{"compound": "Ca₃Al", "space_group": "#62", "method": "r2SCAN", "magnetization M [μ_B/atom]": 0.0}
{"compound": "Ba₂RhIrZn₆", "space_group": "#166", "system": "193Ir Mössbauer spectrum", "method": "r2SCAN", "Ir quadrupole splitting [mm/s]": 1.54, "Ir-site V_zz [×10²¹ V/m²]": 9.99, "η of the EFG at Ir": 0.00}
{"compound": "Rb₂CaHg₂Se₄", "space_group": "#12", "method": "r2SCAN+rVV10", "Hg-site V_zz [×10²¹ V/m²]": 19.2, "η of the EFG at Hg": 0.91, "magnitude of e²qQ/h at the Hg site [MHz]": 180, "maximum mercury nuclear quadrupole resonance (NQR) frequency [MHz]": 102}
{"compound": "half-Heusler GdNiBi", "method": "r2SCAN+SOC", "anisotropy constant K [MJ/m³]": -0.77, "magnetocrystalline anisotropy (MCA) [meV per magnetic atom]": -0.33}
{"compound": "SrGaF₆", "space_group": "#166", "method": "r2SCAN", "remark": "elastically unstable", "stiffness matrix element C44 [GPa]": 13.9}
{"compound": "Cu₃Ta₇O₁₉", "space_group": "#176", "system": "holes", "method": "HSE06", "thermopower at 900 K for a doping level of 1e+18 cm⁻³ [μV K⁻¹]": 786, "thermopower at 900 K for a doping level of 1e+19 cm⁻³ [μV K⁻¹]": 587, "thermopower at 900 K for a doping level of 1e+20 cm⁻³ [μV K⁻¹]": 389, "thermopower at 900 K for a doping level of 1e+21 cm⁻³ [μV K⁻¹]": 192}
{"compound": "Bi2Ge3S6", "space_group": "R3m", "system": "electrons", "method": "r2SCAN+SOC", "remark": "The undoped crystal's own electrons and holes change the coefficient by 10 μV/K or more up to 10²¹ per cm³ at 300 K, up to 10²¹ at 600 K and up to 10²¹ at 900 K, and the second set's often at heavier doping and lower temperature too. Those values, of which some even have their sign reversed, hang on the overlap, and on giving electrons and holes the same relaxation time. r2SCAN can close a real gap. HSE06 gives these bands no gap", "thermopower at 300 K for a doping level of 1e+21 cm⁻³ [μV K⁻¹]": 5}
{"compound": "double perovskite Sr₂FeIrO₆", "space_group": "#12", "system": "193Ir Mössbauer spectrum", "method": "r2SCAN", "Ir quadrupole splitting [mm/s]": 0.06}
{"compound": "Y₆BiO₁₂", "space_group": "#148", "method": "r2SCAN", "magnetization M [μ_B/atom]": 0.0}
{"compound": "WCoPt₂", "space_group": "#139", "method": "r2SCAN+SOC", "anisotropy constant K [MJ/m³]": 2.23, "magnetocrystalline anisotropy (MCA) [meV per magnetic atom]": 0.79}
{"compound": "Ba₃Sr₃Sb₂N₂", "space_group": "#194", "system": "missing nitrogen atom", "method": "r2SCAN+rVV10 with HSE06 band edges", "remark": "further charges may be stable", "E(3+/2+) - E_VBM [eV]": 0.11, "E_CBM - E(2+/+) [eV]": 0.18}
{"compound": "La₂EuRhPt₂Pb₃", "space_group": "#38", "method": "r2SCAN", "η of the EFG at Eu": 0.17}
{"compound": "Y5AlSi2", "space_group": "I4/mcm", "method": "r2SCAN", "formation energy [eV atom⁻¹]": -0.6}
{"compound": "beta-Ga2O3", "space_group": "C2/m", "system": "Pb on Ga's site, site 4i at 0.34 0 0.19", "method": "r2SCAN with HSE06 band edges", "E(+/0) - E_VBM [eV]": 3.33, "E_CBM - E(+/0) [eV]": 0.85}
{"compound": "Tl₃Y₃USe₈", "space_group": "#166", "method": "r2SCAN+rVV10", "cell volume per atom [Å^3/atom]": 30}
{"compound": "film of CaTa₄O₁₁(101̄2) (P6₃22) on ZnGeN₂(100) (Pna2₁)", "method": "r2SCAN+rVV10", "work of separation [J m-2]": 1.53, "dipole potential step across the interface [eV]": -0.20}